DFT results

With r2SCAN+rVV10, we obtain for a surface O atom (bonded to Si, and to Zr of the adsorbate; 0.5 Å below the adsorbate-free surface's top heavy atom) beside reacted ZrCl4 (split into Cl3Zr (on O) and Cl (on Si)) on amorphous SiO₂ surface at a coverage of 4.1 Si-CH₃ groups per nm² (at a coverage of 0.69/nm²) (remark: one small patch, and a learned potential made the glass; other products may be lower) an interatomic distance between bonded O and Si atoms of 1.64 Å and an O–Zr bond length to the adsorbate of 1.91 Å. With r2SCAN+rVV10, we obtain for a surface O atom (bonded to Si, and to C of the adsorbate; level with the adsorbate-free surface's top heavy atom) beside reacted CF2 (turned into CHF2 (with H from the slab, on O)) on Si(100)-(2×1) with one OH and one H coadsorbed on each dimer in a non-alternating arrangement along the row (at a coverage of 0.85/nm²) (remark: other products may be lower) an interatomic distance between bonded O and Si atoms of 1.69 Å and an O–C bond length to the adsorbate of 1.36 Å. With DFT (r2SCAN), we obtain for an O-on-N antisite defect in sinoite (N₂OSi₂) (C1 geometry, q = -1) a length of the shortest O–Si bond at the defect center of 1.585 Å and a total spin magnetic moment of 0 μ_B.